Computed values

Task: estimate the HSE06 hybrid DFT result for SnGe4C (Cm) (remark: doubtful: it includes the strain energy of another functional's geometry).
Answer: E_f 0.41 eV atom⁻¹

Q: What does optPBE-vdW give for NiAs-type SnCu (P63/mmc) (remark: doubtful: it includes the strain energy of another functional's geometry)?
A: The E_f is 0.01 eV atom⁻¹.

Q: What does r2SCAN meta-GGA give for a sheet of Mn2SSe2 (two layers, parallel, Se over S)?
A: The WF is 5.66 eV.

Task: estimate the HSE03 result for an ultrathin sheet of H1 Nb1 S2 (bilayer, one layer rotated by 180°, S directly above S).
Answer: calculated direct band gap 3.064 eV

Task: estimate the optPBE-vdW result for orthorhombic Ge4 Mo1 V1 (No. 65) (SL with (m, n) = (1, 1)).
Answer: E_f -0.06 eV atom⁻¹

Q: What does DFT (PBEsol) give for orthorhombic Ge1 Mg2 O6 Sn1 (No. 38) (SL with (m, n) = (2, 2))?
A: The electron band mass is 0.26 m_0.

Q: What does r2SCAN+D3(BJ) give for a sheet of LuOBr (two layers, parallel, Br over Br)?
A: The valence band maximum below the vacuum level is 7.43 eV.

Task: estimate the DFT (PBEsol) result for cubic Ag1 Cd1 Y2 (No. 225).
Answer: volume per atom 24.1 Å³/atom

Q: What does SevenNet-0 (machine-learned potential) give for orthorhombic Al1 Sc1 Te3 (No. 44) (SL with (m, n) = (1, 1))?
A: The volume per atom is 40.3 Å³/atom.

Task: estimate the MACE-MPA-0 (machine-learned potential) result for monoclinic Hf8 Mo1 V1 (No. 10) (SL with (m, n) = (1, 1)).
Answer: volume per atom 20.6 Å³/atom

Task: estimate the BEEF-vdW result for CoAlGe (Pnma).
Answer: E_f -0.26 eV atom⁻¹

Q: What does HSE06 hybrid DFT give for tetragonal Ag1 Ce2 Cu1 O2 S2 (No. 115) (SL with (m, n) = (1, 1))?
A: The net spin moment is 0.25 μB per atom.